Computed values

Within r²SCAN, an In atom (bonded to 5 O; 3.73 Å from the defect) at an O vacancy holding one H (charge -1; as H on metal; the missing O was bonded to 2 In, 1 Ga and 1 Zn; nearest metals Zn at 2.1 Å, Ga at 2.2 Å, In at 2.6 Å, Ga at 3.2 Å and In at 3.2 Å) in InGaZnO$_4$ in a low-density amorphous state at 4.75 g/cm³ (remark: such values missed their lab check, which had only other elements; a learned potential made the glass; it may ionize in a larger cell; metals trap two of the electrons, and in HSE06 such forms are almost never as stable as charge +1; includes a lasting rearrangement of the glass) is found to have a quadrupole coupling C_Q of ¹¹⁵In of 183 MHz and a field-gradient asymmetry η of 0.78.
Within r²SCAN, an In atom (bonded to 5 O; 3.56 Å from the defect) at an O vacancy (charge +2; the missing O was bonded to 3 In and 1 Ga; nearest metals In at 2.4 Å, In at 2.4 Å, In at 2.7 Å, Ga at 3.0 Å and Ga at 3.5 Å) in amorphous In-Ga-O with In:Ga = 3:1 (remark: such values missed their lab check, which had only other elements; a learned potential made the glass; includes a lasting rearrangement of the glass) is found to have a quadrupole coupling C_Q of ¹¹⁵In of -315 MHz and a field-gradient asymmetry η of 0.70.